Formula & System & Method & Remark & Result \\
\hline
low-density non-crystalline InGaZnO$_{4}$ (mass density 5.53 g/cm³) & metal atom (of those within 4 Å) whose 1s level changes most at interstitial H (charge +1) & LAK on r2SCAN geometries & such values missed their lab check; a learned potential made the glass; some sites aren't minima in HSE06; some sites include a lasting rearrangement of the glass & mean absolute ⁶⁷Zn quadrupolar coupling constant C_Q over 13 sites where that atom is Zn 27.7 MHz; unsigned ⁶⁷Zn QCC (C_Q), min. over 13 Zn sites 10.9 MHz; max abs(C_Q) of ⁶⁷Zn over 13 sites where the atom is Zn 56.7 MHz; 1σ dispersion in the magnitude of C_Q (e²qQ/h) for ⁶⁷Zn over 13 zinc sites 11.7 MHz \\
a-In–Ga–Zn–O with cation ratio In:Ga:Zn = 2:1:1 & nearest metal to an H on metal at an O vacancy holding two H (charge 0) & DFT (r2SCAN) & such values missed their lab check; a learned potential made the glass & mean absolute ⁶⁷Zn quadrupolar coupling constant C_Q over 4 sites where that atom is Zn 22.6 MHz; unsigned ⁶⁷Zn QCC (C_Q), min. over 4 Zn sites 18.1 MHz; max abs(C_Q) of ⁶⁷Zn over 4 sites where the atom is Zn 31.7 MHz; 1σ dispersion in the magnitude of C_Q (e²qQ/h) for ⁶⁷Zn over 4 zinc sites 6.2 MHz \\